formula  space group  functional  ratio of coherences' conductivity κ_C to total lattice thermal conductivity at 300 K (Boltzmann equation, HSE06) [%]  ratio of κ_L along the most conductive direction to that along the least conductive at 300 K (Boltzmann transport, HSE06)  lowest principal lattice thermal conductivity (LTC) at 300 K from an HSE06 phonon BTE calculation [W m⁻¹ K⁻¹]  mean relative phonon linewidth at 300 K (BTE, HSE06) [%]  Tr(κ_ph)/3 at 300 K at the HSE06 level [W m⁻¹ K⁻¹]
La₂OSeF₂  No. 166  Boltzmann equation in the hybrid HSE06  10.18  1.56  2.09  3.13  2.87